DFT results

[HSE06 + transition-state theory with a kT/h prefactor] O vacancy near the interface of monoclinic HfO2(001) on amorphous SiO2, 5.9 Å into the monoclinic HfO2 from interface 1, total charge +1, reaction: H in the O vacancy → the vacancy + H on a nearby anion (remark: one path at one site in one model; not checked against measurements): log10 of the zero-point-corrected forward rate per second (at 125 °C) = -24.1, log10 of the zero-point-corrected forward rate per second (at 400 °C) = -8.7
[transition-state theory on rev-vdW-DF2//r2SCAN+rVV10] clean TiSi2(001) with the C54 structure, reaction [C4H9S]* + MoCl5 → Cl* + [C4H9S]MoCl4 at a full inhibitor layer of butanethiol (bound by BuSH → C4H9S* + H*; 5.1 per nm²), less one molecule per cell,, 1.57 nm² supercell, gas pressure 10 Pa (remark: not checked against measurements; no saddle was found; the products lie above the transition state; the slab has a lower form; with estimated vibrations): log10 of the reaction probability per collision (400 °C) = -0.3
[PBEsol on r2SCAN+rVV10 geometries] anatase TiO2 with 1 Te for Ti in 16 formula units, stress-free, space group C2, the ideal anatase cell's axes a ≤ b (remark: not checked against measurements; functionals give different space groups): mean Born effective charge of O along a = -3.30 e, mean Born effective charge of O along b = -3.30 e, mean Born effective charge of O along c = -2.91 e
[HSE06 on r2SCAN geometries] amorphous mixed oxide of indium, gallium and zinc in the atomic proportions 10:1:1, O atom (bonded to 4 In at 2.15 to 2.21 Å), defect-free quenched configuration #1 (remark: such values missed their lab check; a learned potential made the glass): quadrupole coupling C_Q of ¹⁷O = 2.07 MHz
[r2SCAN] wurtzite Al0.67Sc0.33N with oxygen substituted on 12.5% of anion sites and a compensating cation-vacancy concentration of 4.17% of cation sites, zero external stress, random alloy modelled by one Al30Sc16N42O6 SQS, no domain walls (remark: not checked against measurements): elastic constant C11 = 279 GPa, elastic constant C12 = 137 GPa, elastic constant C13 = 115 GPa, elastic constant C33 = 191 GPa, elastic constant C44 = 95 GPa
[r2SCAN+rVV10] a-Al2O3 slab with 7.2 surface OH per nm², reaction O-H* + HfCp2Me2 → O-Hf(C5H5)Me2* + CpH (HfCp2Me2 = bis(cyclopentadienyl)dimethylhafnium), A = 1.11 nm² per cell (remark: this method missed its lab check on barriers; a lower path may exist; includes a surface proton's move; one patch of a glass that a learned potential made; the slab has a lower form): activation barrier (from the adsorbed state) = 0.83 eV
[rev-vdW-DF2] decomposition of adsorbed AlH(CH3)Br to adsorbed AlHBr and adsorbed CH3 on Al/Sc-terminated Al3Sc(111) (remark: this method puts whole depositions too far uphill): reaction energy (each species adsorbed separately) = 0.13 eV
[r2SCAN+rVV10//rev-vdW-DF2] adsorbed Ti(CH3NCH2) on the Al-terminated γ-TiAl(110) surface (remark: the same calculation in rev-vdW-DF2 missed its lab check; the slab's lower magnetic state isn't used): formation energy (against Ti(s), CH4(g), NH3(g) and H2(g)) = 1.29 eV
[scalar-relativistic LDA] isolated neutral F–Hf atom pair, lowest electronic state found, classical scattering, repulsive part of the potential, vs. center-of-mass energy (remark: not checked against measurements): momentum-transfer cross section (at 100 eV) = 2.85 Å², momentum-transfer cross section (at 300 eV) = 1.78 Å², momentum-transfer cross section (at 1000 eV) = 0.953 Å², momentum-transfer cross section (at 3000 eV) = 0.471 Å²
[LAK ΔSCF on r2SCAN geometries] amorphous InGaZnO4 quenched at 3 K/ps, O atom (neighbours Ga at 2.00 Å (which has 5 O), Zn at 2.10 Å (4 O), In at 2.14 Å (5 O), In at 2.43 Å (6 O); 1.91 Å from the defect) at an O vacancy (charge +2; the missing O was bonded to 2 In and 2 Ga; nearest metals Ga at 2.0 Å, Ga at 2.3 Å, In at 2.5 Å, In at 2.5 Å and Ga at 3.0 Å) (remark: not checked against measurements; a learned potential made the glass; without the cell's charged background, about 0.2 eV higher per unit of positive charge): core-level O 1s binding-energy shift (relative to its element's mean in the defect-free film) = 0.33 eV
[r2SCAN ΔSCF on r2SCAN+rVV10 geometries] OH-terminated α-cristobalite SiO2(101) bearing 4.9 single Si–OH groups per square nanometer, O atom (in a molecule with no bond to the surface; bonded to C; accepting 2 H bonds from O) of intact adsorbed acetylacetone (enol), 0.61 nm⁻² coverage (remark: not checked against measurements): core-level O 1s binding-energy shift (relative to O bonded to C in gaseous Hacac) = 0.62 eV, initial-state part of the O 1s shift (relative to O bonded to C in gaseous Hacac) = 1.35 eV, final-state (screening) part of the O 1s shift (relative to O bonded to C in gaseous Hacac) = -0.73 eV
[ωB97X-D3(BJ)] gaseous IrH2(MeCp): dipole moment = 3.43 D